| Crystal | Symmetry | Method | Result |
|---|---|---|---|
| NbAu | P4/mmm | r2SCAN | Vzz at the Au nucleus -17.4 ×10²¹ V/m²; (Vxx − Vyy)/Vzz at the Au site 0.00 |
| AlZn2Ir2NiTi3 | #38 | r2SCAN | Vzz at the Ir nucleus 9.12 ×10²¹ V/m²; (Vxx − Vyy)/Vzz at the Ir site 0.22 |
| Sr4AgZn2 | I4/mmm | r2SCAN | Vzz at the Zn nucleus -1.17 ×10²¹ V/m²; (Vxx − Vyy)/Vzz at the Zn site 0.34; Zn quadrupolar coupling magnitude 3.45 MHz; Zn NQR frequency ν_NQR (highest line) 1.01 MHz |
| GaIn2Au4Sr2 | #139 | r2SCAN | Vzz at the Au nucleus -22.3 ×10²¹ V/m²; (Vxx − Vyy)/Vzz at the Au site 0.37; Au quadrupolar coupling magnitude 295 MHz; Au NQR frequency ν_NQR (highest line) 151 MHz |
| NbRhIrGa | I-4m2 | r2SCAN | Vzz at the Rh nucleus -1.79 ×10²¹ V/m² |
| KHgC2N2I | #63 | r²SCAN+rVV10 | Vzz at the Hg nucleus -85.9 ×10²¹ V/m²; (Vxx − Vyy)/Vzz at the Hg site 0.08 |
| IrPtBa2N2 | #47 | r2SCAN | Vzz at the Ir nucleus -55.3 ×10²¹ V/m²; (Vxx − Vyy)/Vzz at the Ir site 0.08 |
| AuAgBaSb2 | #129 | r²SCAN+rVV10 | Vzz at the Au nucleus -12.0 ×10²¹ V/m²; (Vxx − Vyy)/Vzz at the Au site 0.00; Au quadrupolar coupling magnitude 159 MHz; Au NQR frequency ν_NQR (highest line) 79.4 MHz |